Calculations on Rb2CdO2 [Pbcn] with r²SCAN yield a modulus of rigidity of 14 GPa and a Young's modulus E of 38 GPa.